Calculated properties

Crystal	Symmetry	System	Method	Remark	Result
Dy2O3	Ia-3	interstitial C	r2SCAN with HSE06 band edges	a lower state may be missing	zero-phonon line (ZPL) for hole capture at q = +1 3.00 eV; reorganisation energy λ for hole capture by a centre of charge +1 1.26 eV; mean energy of the phonons coupled to hole capture by a centre of charge +1 83 meV; lower bound on the Huang–Rhys factor S for hole capture in charge state +1 15.2; ΔE$_b$ (classical, nonradiative hole capture, q = +1) 0.60 eV; emission linewidth at room temperature for hole capture by the +1 charge state 0.79 eV
an isolated pair of neutral N and Tc atoms	-	lowest electronic state found, the interaction energy over the bare nuclei's repulsion	scalar-relativistic r2SCAN	not checked against measurements; r2SCAN's free Tc atom has a configuration that isn't the lowest in CCSD(T)	φ(r = 0.7 Å) 0.0315; φ(r = 0.8 Å) 0.0196; φ(r = 0.9 Å) 0.0118; φ(r = 1 Å) 0.00672; φ(r = 1.1 Å) 0.00338; φ(r = 1.2 Å) 0.00117
Si$_{0.5}$Ge$_{0.5}$(100)-p(2×2) (clean, buckled dimers)	-	one impact of a neutral 25 eV Ar atom, incident along the normal, aimed at a point 0.1 Å from the highest Si atom, on a line that passes 0.10 Å from Si 0.9 Å below the top and 1.97 Å from Ge 3.1 Å below the top, slab at 0 K	r2SCAN+rVV10 on r2SCAN geometries	not checked against measurements; one trajectory, not a mean	net impact-induced energy change after slab relaxation, counting departed species at rest and taking the unimpacted slab plus free projectile as zero 5.23 eV
cluster of 4 Ni atoms on the bare ZrN(100) surface	-	most stable cluster geometry obtained, surface reaction not included	RPBE	the same calculation in r2SCAN+rVV10 missed its lab check; the flat form isn't level	energy gain per atom on clustering of isolated adatoms (positive if clustering is favorable) 0.57 eV; energy cost of splitting off one atom as an isolated adatom 1.01 eV; excess energy per atom relative to the bulk metal 0.82 eV; energy released per atom on forming the adsorbed cluster from free gas-phase atoms (positive if exothermic) 3.32 eV; binding energy relative to separate adsorbed clusters of 2 and 2 atoms (positive if bound) 0.72 eV